Computed values

With r2SCAN meta-GGA, we obtain for Ti₄SiN₃ (space group P6₃/mmc, no. 194) (remark: metallic, and in good metals electrons carry most of the heat) a Wiedemann–Franz electronic thermal conductivity at 300 K of 20 W/(m K), a bulk/shear modulus ratio of 1.56, a vl of 9.29 km s⁻¹, a speed of sound (transverse waves) of 5.46 km s⁻¹, an average speed of sound of 6.06 km s⁻¹, a Debye temperature of 814 K and a minimum lattice thermal conductivity of 2.3 W/(m K).

With r2SCAN meta-GGA, we obtain for Zr₃Zn₃N (space group Fd-3m, no. 227) (remark: metallic, and in good metals electrons carry most of the heat) a Wiedemann–Franz electronic thermal conductivity at 300 K of 5.9 W/(m K), a bulk/shear modulus ratio of 1.61, a vl of 5.91 km s⁻¹, a speed of sound (transverse waves) of 3.44 km s⁻¹, an average speed of sound of 3.82 km s⁻¹, a Debye temperature of 453 K and a minimum lattice thermal conductivity of 1.1 W/(m K).